| crystal | symmetry | functional | result |
|---|---|---|---|
| FeSrSi | P4/nmm, no. 129 | r²SCAN+rVV10 | average Bader volume of Sr 25.5 Å³; average Bader volume of Fe 14.2 Å³; average Bader volume of Si 32.3 Å³ |
| W4Ta3Ti | Immm, no. 71 | r2SCAN | average Bader volume of Ti 10.3 Å³; average Bader volume of Ta 16.4 Å³; average Bader volume of W 18.4 Å³ |